First-principles data

Formula  System  Method  Remark  Result
pristine AlN (10-10) facet  O atom (bonded to C, and to Al of the surface; O-C 1.33 Å, O-surface Al 1.77 Å; one of 2 alike) of intact adsorbed Mo(CO)6, coverage 1.08 per nm²  HSE06 ΔSCF on r2SCAN+rVV10 geometries  its lab check passed, but had no case like this; a bond of the surface opens  O 1s BE (vs. E_vac of the adsorbate-free surface, one-point calibration to experiment) 535.92 eV
hydroxylated wurtzite ZnO(10-10) with 3.0 terminal OH, 3.0 bridging OH and 3.0 H2O per nm²  surface O atom (bonded to Zn, and to Si of the adsorbate; accepting an H bond from O; level with the adsorbate-free surface's top heavy atom) beside the adsorbed product of the step O-H* + SiCl4 → O-SiCl3* + HCl, coverage 0.75 per nm²  HSE06 ΔSCF on r2SCAN+rVV10 geometries  its lab check passed, but had no case like this; the product may have lower forms  O 1s BE (vs. E_vac of the adsorbate-free surface, one-point calibration to experiment) 535.78 eV; O 1s chemical shift referenced to the substrate's own O 1s line 0.83 eV